According to r²SCAN, FeRuAl4 (Cmmm) has a cell volume per atom of 13 Å3/atom.
At the r²SCAN level, Al2GaB2N5 (Cm, no. 8) shows a formation enthalpy of -1.0 eV/atom.
At the GGA-PBEsol level, B19 RhMo shows a cell volume per atom of 14 Å3/atom.
At the GGA-PBEsol level, AgAuF6 (R-3, no. 148) shows a formation enthalpy of -1.1 eV/atom.